Formula & Case & Method & Remark & Change in work function from the unmodified surface [eV] \\
\hline
initially bare cubic TaN(100), after adsorbing 20.8 O per nm² & 0.77 nm² cell & rev-vdW-DF2//r2SCAN+rVV10 & a rebuilt layer, which a real surface needn't reach; r2SCAN+rVV10's magnetism here may be an artefact; the slab may be too thin; the starting surface has a lower form & 1.06 \\